Calculated properties

Q: What does CCSD(T)//ωB97X-D3(BJ) give for dissociative electron attachment to gas-phase Ru(O)H2 yielding RuH2⁻ + O (remark: not checked against measurements; some of this molecule's thresholds have a large triples correction)?
A: The thermochemical threshold at 0 K is 4.07 eV.

Task: estimate the r2SCAN result for a substitutional fluorine impurity (F_O) in amorphous InGaZnO4 prepared by melt quenching at 270 K/ps (charge -1, as a fluoride ion, with two electrons trapped near it, with F bonded to Zn at 1.98 Å, In at 2.17 Å) (remark: a learned potential made the glass; in a larger cell the conduction band may take its electrons).
Answer: harmonic wavenumber of the highest localised defect vibration (host immobilised) 340 cm^-1 and net charge on that F (Bader partitioning) -0.79 e

Q: What does rev-vdW-DF2 give for Ru(10-15) slab with a CN adsorbate layer (1.35 nm² cell)?
A: The average formation energy per adsorbate at a coverage of 0.7 nm⁻², relative to gas-phase CH4, NH3 and H2 is 0.75 eV, the average formation energy per adsorbate at a coverage of 3.0 nm⁻², relative to gas-phase CH4, NH3 and H2 is 0.93 eV, the average formation energy per adsorbate at a coverage of 5.9 nm⁻², relative to gas-phase CH4, NH3 and H2 is 1.29 eV, the average formation energy per adsorbate at a coverage of 7.4 nm⁻², relative to gas-phase CH4, NH3 and H2 is 1.49 eV and the average formation energy per adsorbate at a coverage of 8.9 nm⁻², relative to gas-phase CH4, NH3 and H2 is 1.71 eV.

Task: estimate the ωB97X-D3(BJ) result for gaseous TaHCl3 (name: trichlorohydridotantalum).
Answer: Ta–H interatomic distance 1.742 Å, length of the shortest bond between central Ta and ligand Cl 2.270 Å, maximum Ta–Cl distance (central atom to ligand) 2.284 Å, minimum bond angle θ(Cl–Ta–Cl) 109 degrees, θ_max(Cl–Ta–Cl) 129 degrees and smallest ∠(Cl–Ta–H) 98 degrees

Task: estimate the HSE06 result for the La(Al) defect in Al3N4Y (space group Cm) (an ordered alloy, on the 2a site with 4 N neighbours at a mean 1.96 Å, with the pure elements as reservoirs) (remark: a hybrid suits this metal reservoir poorly; not checked against measurements).
Answer: formation energy (E_F = E_g/2) 0.52 eV, energetically most favorable charge state, Fermi level halfway between VBM and CBM 0.00 e and formation energy at the VBM for charge state 0 0.52 eV

Task: estimate the r2SCAN+rVV10 result for a Cl atom (in ClOS; bonded to S) of reacted SOCl2 (split into ClOS (on Si) and Cl (on Si)) on Si(100)-(2×1), with one H on each dimer atom (coverage 0.85 per nm²) (remark: other products may be lower).
Answer: d_Cl-S 2.05 Å and height above the topmost non-hydrogen atom of the adsorbate-free surface 2.9 Å

Q: What does ωB97M-V//ωB97X-D3(BJ) give for the gas-phase dissociation PdH(acac)⁺ (rearranged) → Pd(acac) + H⁺ (acac: acetylacetonato) (remark: not checked against measurements)?
A: The 0 K dissociation energy is 9.16 eV.

Task: estimate the B2GP-PLYP-D3(BJ)//ωB97X-D3(BJ) result for the gas-phase dissociative ionization e⁻ + SiH(OMe)2 → SiH(OMe)⁺ + OCH3 + 2 e⁻ (remark: not checked against measurements).
Answer: thermochemical threshold at 0 K 11.67 eV

Q: What does r2SCAN-D4//ωB97X-D3(BJ) give for dissociative ionization of gaseous CClBr2I into CClBr2 + I⁺ + 2 e⁻ by electron impact?
A: The thermochemical threshold at 0 K is 11.81 eV.

Q: What does HSE06 on r2SCAN geometries give for an H atom (neighbours Zn at 1.69 Å (which has 3 O), Zn at 1.71 Å (3 O); nearest O at 2.89 and 2.91 Å) at an O vacancy holding one H (charge -1; as H on metal; the missing O was bonded to 1 Ga and 3 Zn; nearest metals Zn at 1.7 Å, Zn at 1.8 Å, Zn at 2.3 Å, Ga at 2.8 Å and In at 3.5 Å) in amorphous InGaZnO_x (In/Ga/Zn molar ratio 1/2/1) (remark: such values missed their lab check, which had only other elements; a learned potential made the glass; metals trap two of the electrons, and in HSE06 such forms are almost never as stable as charge +1)?
A: The C_Q(²H) is 0.055 MHz and the η_Q is 0.53.

Q: What does HSE06//r2SCAN+rVV10 give for hydroxylated m-HfO2(-111) [2.3 terminal + 2.3 bridging OH nm⁻², 0.8 OH nm⁻² → Br] (1.31 nm² cell)?
A: The valence band maximum of the slab's upper half relative to vacuum is -7.06 eV and the E_LUMO − E_vac for the upper half of the slab is -1.61 eV.

Q: What does r2SCAN on r2SCAN+rVV10 geometries give for a C atom (in C2H5S; bonded to 2 H, C and S) of reacted EtSH (split into C2H5S (on Si) and H (on O)) on SiO2 (amorphous, dried, strained and exposed Si, free OH: 1.4/nm²) (coverage 0.69 per nm²) (remark: one small patch, and a learned potential made the glass; the surface is metastable, as it has a lower form; other products may be lower)?
A: The C Bader charge (ground state) is -0.03 e, the net Bader charge of the core-ionized carbon atom, core-hole charge included is -1.04 e and the Bader electrons gained by the adsorbate upon core-hole creation (overestimates the charge transfer) is 0.15.

Task: estimate the r2SCAN result for a Ga atom (bonded to 4 O; 3.15 Å from the defect) at interstitial H (charge -1; as a hydroxyl; nearest metals In at 2.5 Å, In at 2.6 Å, In at 2.8 Å, Zn at 2.8 Å and Ga at 3.0 Å) in amorphous InGaZnO_x (In/Ga/Zn molar ratio 1/1/2) (remark: such values missed their lab check; a learned potential made the glass; metals trap two of the electrons, and in HSE06 such forms are almost never as stable as charge +1; includes a lasting rearrangement of the glass).
Answer: NQCC C_Q for Ga-71 22.5 MHz and η_Q 0.15

Task: estimate the r2SCAN with semicore states result for the 90 O atoms in amorphous InGaZnO_x (In/Ga/Zn molar ratio 5/1/6) (defect-free, quenched sample 3) (remark: such values missed their lab check; a learned potential made the glass).
Answer: ¹⁷O C_Q magnitude averaged over all sites 2.99 MHz, ¹⁷O QCC C_Q (mean magnitude over the 24 oxygen atoms coordinated to 3 metal centers) 4.27 MHz and ¹⁷O QCC C_Q (mean magnitude over the 65 oxygen atoms coordinated to 4 metal centers) 2.55 MHz

Q: What does ωB97M-V//r2SCAN+rVV10 give for SF4 adsorbed on the amorphous Al2O3 surface carrying 7.2 OH per square nanometre (coverage 0.90 per nm², intact) (remark: not checked against measurements; partly dissociated, with a bond stretched by over 18%; one small patch, and a learned potential made the glass; the surface is metastable, as it has a lower form; at best metastable, as a reacted form is lower in r2SCAN+rVV10)?
A: The adsorbate binding energy E_b (more negative = stronger binding) is -0.91 eV.

Task: estimate the r2SCAN result for wurtzite-type Al0.75Sc0.25N containing O at 6.25% of anion sites and charge-balancing cation vacancies at 2.08% of cation sites ((0001) film at +1% biaxial strain, one quasi-random Al35Sc12N45O3 cell, single domain) (remark: not checked against measurements).
Answer: second-order elastic constant C11 305 GPa, second-order elastic constant C12 132 GPa, second-order elastic constant C13 116 GPa, second-order elastic constant C33 230 GPa and second-order elastic constant C44 106 GPa

Q: What does harmonic transition-state theory on rev-vdW-DF2 give for the reaction CH* → C* + H* on Ni-terminated δ-Ni2Si(100) (axes b < a < c) (remark: this method missed its lab check on barriers)?
A: The base-10 logarithm of the forward reaction rate constant in s⁻¹ at 200 °C is 2.7, the base-10 logarithm of the forward reaction rate constant in s⁻¹ at 300 °C is 4.7, the base-10 logarithm of the forward reaction rate constant in s⁻¹ at 400 °C is 6.0 and the log10 k_b (s⁻¹ per site, unit coverages) at 300 °C is 9.1.

Task: estimate the RPBE//rev-vdW-DF2 result for the dissociation of adsorbed NH into adsorbed H and N on NH-covered Ir(111) (precoverage 5.8 nm⁻²) (1.03 nm² cell) (remark: not checked against measurements).
Answer: ΔE of reaction with adsorbates at infinite separation 0.00 eV

Q: What does r2SCAN+rVV10 give for the removal of one surface atom as H2O(g) on surface formed by adsorbing H atoms on bare bixbyite In2O3(111) at an areal density of 2.3 nm⁻² (1.78 nm² cell) (remark: not checked against measurements; an upper bound; electrons probably enter the slab's conduction band, so it's sensitive to the cell and method)?
A: The minimum removal energy over the sites sampled, any ligands coming from the surface is 1.68 eV.

Q: What does transition-state theory on HSE06-D3(BJ)//r2SCAN+rVV10 give for the reaction MoF6 → MoF5* + F* at a full inhibitor layer of acetic acid (bound by AcOH + NH2* → C2H3O2* + NH3; 4.3 per nm²) on amorphous Si3N4 surface with 4.3 NH2 nm⁻² and 4.3 NH nm⁻² (1.16 nm² cell, gas at 10 Pa) (remark: not checked against measurements; from a constrained structure, not a true saddle; its edge-sharing tetrahedra may be unusually reactive; its electronic state is in doubt; one patch of a glass that a learned potential made; the product can fall back, so it assumes a further step that takes 1 s; the slab has a lower form; with estimated vibrations)?
A: The log10 of the net rate per site in s⁻¹ at 250 °C, ignoring competing reactions is -4.9, the log10 of the net rate per site in s⁻¹ at 400 °C, ignoring competing reactions is -6.9 and the log10 of the net rate per site in s⁻¹ at 550 °C, ignoring competing reactions is -8.1.

Task: estimate the r2SCAN result for F interstitial at the (a+c)-type threading dislocation of mixed character in GaN (space group P6_3mc) (Burgers vector 1/3⟨11-23⟩, line along [0001], glide plane (1-100), lowest core structure found, one defect per 10.4 Å of line) (remark: this method missed its lab check in Si; the core shifts or is rebuilt, so it depends on the defects' spacing; may not be converged with the cell's size).
Answer: defect–dislocation interaction energy at E_F = E_g/2 above the VBM, attraction counted as positive, charge 0 at the core and -1 in bulk 3.16 eV, defect–dislocation binding energy for q = +2, positive for attraction 5.10 eV, defect–dislocation binding energy for q = +1, positive for attraction 4.99 eV, defect–dislocation binding energy for q = 0, positive for attraction 4.20 eV and defect–dislocation binding energy for q = -1, positive for attraction 3.06 eV

Task: estimate the transition-state theory on r2SCAN+rVV10 result for the reaction [C4H9S]* + Ru(EtCp)(dmpd) → dmpd* + [C4H9S]Ru(EtCp) (Ru(EtCp)(dmpd) = (2,4-dimethylpentadienyl)(ethylcyclopentadienyl)ruthenium) at a full inhibitor layer of butanethiol (bound by BuSH → C4H9S* + ½ H2; 5.6 per nm²), less one molecule per cell, on pristine TiN(100) (1.78 nm² cell, gas at 10 Pa) (remark: not checked against measurements; from a constrained structure, not a true saddle; its electronic state is in doubt; the reference layer relaxed to a lower form; with estimated vibrations).
Answer: Arrhenius activation energy of the reaction from the adsorbed state at 250 °C 5.73 eV, log10(A / s⁻¹) for the reaction from the adsorbed state at 250 °C 13.6 and base-10 logarithm of the unimolecular rate constant from the adsorbed state in s⁻¹ at 250 °C -41.6

Q: What does r2SCAN+rVV10//PBE0-D3(BJ) give for the gas-phase reaction RuO3 → RuO2 + O (remark: not checked against measurements)?
A: The molar reaction enthalpy at 298 K is 486.7 kJ mol⁻¹.

Q: What does r2SCAN give for the B(Ge) defect in zinc-blende Si0.5Ge0.5 (space group F-43m) (an ordered alloy, charge -1, Td symmetry, local vibrational mode: the highest of 2, 3-fold degenerate)?
A: The ¹¹B→¹⁰B isotope shift of the harmonic frequency for the defect's B atom is 23.4 cm^-1.